Computed values

[LAK on r²SCAN geometries] In2O3 (amorphous), In atom (bonded to 5 O; 3.40 Å from the defect) at interstitial H (charge -1; as a hydroxyl; nearest metals In at 2.5 Å, In at 2.6 Å, In at 2.8 Å, In at 2.8 Å and In at 3.0 Å) (remark: such values missed their lab check, which had only other elements; a learned potential made the glass; it may ionize in a larger cell; metals trap two of the electrons, and in HSE06 such forms are almost never as stable as charge +1; includes a lasting rearrangement of the glass): ¹¹⁵In quadrupolar coupling constant C_Q = 144 MHz